When a complex of Ca on the Hf site and Ta on the Hf site (Ca_Hf–Ta_Hf) in monoclinic hafnia (charge -2, spin 1/2, about C1 symmetry, nucleus: Hf with 7 O at 2.06 to 2.25 Å, 3.43 Å from the atom with the most spin) is calculated with DD-PBE0 on HSE06 geometries, the net spin on the atom (in its Voronoi cell) is 0.011 electrons.